Computed values

LAK on r2SCAN geometries gives a Zn atom (bonded to 4 O; to 3 O without the defect; 3.89 Å from the defect) at interstitial H (charge -1; as H on metal; nearest metals Ga at 1.6 Å, Ga at 2.0 Å, In at 2.6 Å, Zn at 3.5 Å and Zn at 3.5 Å) in amorphous InGaZnO$_{4}$ generated with a cooling rate of 270 K/ps (remark: such values missed their lab check; a learned potential made the glass; usually not the lowest form at this charge; the sign means little, as η is near 1) a quadrupole coupling C_Q of ⁶⁷Zn of 30.2 MHz.
HSE06 + Boltzmann transport with a constant mean free path predicts that WPt2 (space group Immm) (r2SCAN structure, axes a < b < c) (remark: the same calculation in r2SCAN missed its lab check; so anisotropic that a polycrystal's value can lie far from the mean) has an apparent carrier density from the size of the mean Hall coefficient at 295 K of 5.04 ×10²² cm⁻³ and a Hall mobility at 295 K per nm of mean free path of 1.32 cm²/(V s).